r²SCAN run on amorphous TiN0.19O1.71 gate dielectric on 4H-SiC (remark: a learned potential made the glass) finished: mass density of the insulator = 3.338 g/cm³, relative permittivity of the insulating film at optical frequencies = 4.990
r²SCAN run on amorphous TiO2 on InGaSb2 (remark: a learned potential made the glass; this method failed its lab check) finished: mass density of the insulator = 3.211 g/cm³, relative permittivity of the insulating film at optical frequencies = 4.547
r²SCAN run on amorphous Al0.9Ta0.1O1.6 gate dielectric on GaN (remark: a learned potential made the glass) finished: mass density of the insulator = 3.754 g/cm³, relative permittivity of the insulating film at optical frequencies = 2.881
r²SCAN run on amorphous Al0.7Mg0.3O1.35 gate dielectric on 1L-WSe2 (remark: a learned potential made the glass; this method failed its lab check) finished: mass density of the insulator = 2.900 g/cm³, relative permittivity of the insulating film at optical frequencies = 2.679
r²SCAN run on amorphous Ca0.9Sc0.1O1.05 on 4H-SiC (remark: a learned potential made the glass) finished: mass density of the insulator = 3.019 g/cm³, relative permittivity of the insulating film at optical frequencies = 3.414